First-principles data

| Crystal | System | Functional | Remark | Result |
|---|---|---|---|---|
| F-terminated amorphous HfO₂ (6.7 F nm⁻²) | reaction HfCl4 → HfCl3* + Cl*, at a gas pressure of 10 Pa, in a 1.19 nm² simulation cell | transition-state theory on r2SCAN+rVV10 | this method missed its lab check on sticking probabilities; a lower path may exist; an unconfirmed saddle; includes a rearrangement of the surface; one patch of a glass that a learned potential made; the product can fall back, so it assumes a further step that takes 1 s; the saddle may be that of another motion; the slab has a lower form; with estimated vibrations | log10 of the net rate per site in s⁻¹, ignoring competing reactions (150 °C) 0.3; log10 of the net rate per site in s⁻¹, ignoring competing reactions (250 °C) 0.2; log10 of the net rate per site in s⁻¹, ignoring competing reactions (350 °C) 0.2; log10 of the net rate per site in s⁻¹, ignoring competing reactions (450 °C) -0.6 |
| bare (0001) face of ruthenium | reaction MoO2Cl2 → MoOCl2* + O* at a full inhibitor layer of butylphosphonic acid (bound by BuPO3H2 → PC4H10O3* + ½ H2; 5.7 per nm²), at a gas pressure of 10 Pa, in a 1.57 nm² simulation cell | transition-state theory on r2SCAN+rVV10 | not checked against measurements; a higher saddle may lie on the way; an inhibitor lifts off the surface, over an unknown barrier; from a constrained structure, not a true saddle; includes a rearrangement of the surface; other bonds change too; the adsorbed precursor is ionized, so this holds only at about one per cell; the inhibitors move aside, over an unknown barrier; the product can fall back, so it assumes a further step that takes 1 s; the reference layer relaxed to a lower form; the top may be a constrained point on the way into the layer; with estimated vibrations | log10 of the net rate per site in s⁻¹, ignoring competing reactions (250 °C) -16.7; log10 of the net rate per site in s⁻¹, ignoring competing reactions (400 °C) -13.1 |
| bare Cu(111) | reaction Ir(MeCp)(chd) → C12H14Ir* + H* (by C-H scission; Ir(MeCp)(chd) = (1,3-cyclohexadiene)(methylcyclopentadienyl)iridium) at a full inhibitor layer of aniline (bound by aniline → C6H6N* + ½ H2; 5.4 per nm²), less one molecule per cell,, 1.48 nm² cell, gas at 10 Pa | transition-state theory on optB88-vdW//r2SCAN+rVV10 | not checked against measurements; assumes that the H is carried off; with estimated vibrations | log10 of the net rate per site in s⁻¹, ignoring competing reactions (150 °C) -24.7; log10 of the net rate per site in s⁻¹, ignoring competing reactions (250 °C) -20.2; log10 of the net rate per site in s⁻¹, ignoring competing reactions (350 °C) -17.1 |
| amorphous SiO2 with 4.1 OH per nm² | reaction O-H* + MoO2Cl2 → O-MoO2Cl* + HCl at a full inhibitor layer of phenol (bound by phenol + OH* → C6H5O* + H2O; 4.1 per nm²), less one molecule per cell,, 1.45 nm² cell, gas at 10 Pa | transition-state theory on optB88-vdW//r2SCAN+rVV10 | not checked against measurements; one patch of a glass that a learned potential made; the slab has a lower form; with estimated vibrations | log10 of the net rate per site in s⁻¹, ignoring competing reactions (250 °C) -9.2; log10 of the net rate per site in s⁻¹, ignoring competing reactions (400 °C) -7.3; log10 of the net rate per site in s⁻¹, ignoring competing reactions (550 °C) -6.1 |
| bare (110) face of tungsten | reaction Mo(cht)(CO)3 → Mo(cht)(CO)2* + CO* (Mo(cht)(CO)3 = tricarbonyl(cycloheptatriene)molybdenum) at a full inhibitor layer of butanal (bound by butanal → C4H7O* + ½ H2; 4.0 per nm²), less one molecule per cell,, at a gas pressure of 10 Pa, in a 1.48 nm² simulation cell | transition-state theory on r2SCAN+rVV10 | not checked against measurements; a higher saddle may lie on the way; a spectator ligand has slipped on or left its metal; from a constrained structure, not a true saddle; the inhibitors move aside, over an unknown barrier; the product can fall back, so it assumes a further step that takes 1 s; with estimated vibrations | log10 of the net rate per site in s⁻¹, ignoring competing reactions (150 °C) 0.7; log10 of the net rate per site in s⁻¹, ignoring competing reactions (250 °C) 0.5; log10 of the net rate per site in s⁻¹, ignoring competing reactions (350 °C) 0.3 |
| pristine (100) surface of TiN | reaction Hf(OtBu)4 → Hf(OtBu)3* + OtBu* (Hf(OtBu)4 = tetrakis(tert-butoxo)hafnium), at a gas pressure of 10 Pa, in a 1.78 nm² simulation cell | transition-state theory on optB88-vdW//r2SCAN+rVV10 | r2SCAN+rVV10 missed its lab check on sticking probabilities; crowded by its periodic images; the product can fall back, so it assumes a further step that takes 1 s | log10 of the net rate per site in s⁻¹, ignoring competing reactions (150 °C) -8.7; log10 of the net rate per site in s⁻¹, ignoring competing reactions (250 °C) -6.6; log10 of the net rate per site in s⁻¹, ignoring competing reactions (350 °C) -5.2; log10 of the net rate per site in s⁻¹, ignoring competing reactions (450 °C) -4.2 |